Calculations on dilute-limit O incorporation in Ti4MoN4 [I4/m] with r²SCAN yield a heat of solution of oxygen on the nitrogen sublattice of -4.28 eV, a solution energy of O on the N site at saturation of 0.36 eV and a misfit volume of substitutional oxygen on the nitrogen sublattice of 0.7 Å^3. Calculations on dilute-limit O incorporation in Hf3Ti3N5 [C2/m] with r²SCAN yield a heat of solution of oxygen on the nitrogen sublattice of -4.72 eV, a solution energy of O on the N site at saturation of 0.76 eV and a misfit volume of substitutional oxygen on the nitrogen sublattice of -1.0 Å^3. Calculations on dilute-limit O incorporation in Th3TiN4 [Pmmm] with r²SCAN yield a heat of solution of oxygen on the nitrogen sublattice of -5.25 eV, a solution energy of O on the N site at saturation of 0.77 eV and a misfit volume of substitutional oxygen on the nitrogen sublattice of -1.3 Å^3. Calculations on a dilute O solute in Er4WN4 [I4/m] with r²SCAN yield a heat of solution of oxygen on the nitrogen sublattice of -6.54 eV, a solution energy of O on the N site at saturation of 0.57 eV and a misfit volume of substitutional oxygen on the nitrogen sublattice of -0.7 Å^3. Calculations on dilute-limit O incorporation in Sc3HfN4 [R-3m] with r²SCAN yield a heat of solution of oxygen on the nitrogen sublattice of -6.47 eV, a solution energy of O on the N site at saturation of -0.24 eV and a misfit volume of substitutional oxygen on the nitrogen sublattice of -1.1 Å^3. Calculations on dilute-limit O incorporation in Sc5Ti4N7 [R-3m] with r²SCAN yield a heat of solution of oxygen on the nitrogen sublattice of -7.35 eV, a solution energy of O on the N site at saturation of -0.34 eV and a misfit volume of substitutional oxygen on the nitrogen sublattice of -1.5 Å^3. With r²SCAN, we obtain for a dilute O solute in Y6Hf5N9 [R-3m] a heat of solution of oxygen on the nitrogen sublattice of -6.61 eV and a solution energy of O on the N site at saturation of 0.00 eV. Calculations on a dilute O solute in CaY4N4 [P2/m] with r²SCAN yield a heat of solution of oxygen on the nitrogen sublattice of -7.91 eV, a solution energy of O on the N site at saturation of -0.97 eV and a misfit volume of substitutional oxygen on the nitrogen sublattice of -3.0 Å^3. Calculations on a dilute O solute in Zr35N36 [P-6m2] with r²SCAN yield a heat of solution of oxygen on the nitrogen sublattice of -3.10 eV, a solution energy of O on the N site at saturation of 1.11 eV and a misfit volume of substitutional oxygen on the nitrogen sublattice of -0.2 Å^3. With r²SCAN, we obtain for dilute-limit O incorporation in Tb6Zr6N11 [R-3m] a heat of solution of oxygen on the nitrogen sublattice of -6.61 eV, a solution energy of O on the N site at saturation of 0.19 eV and a misfit volume of substitutional oxygen on the nitrogen sublattice of -1.7 Å^3.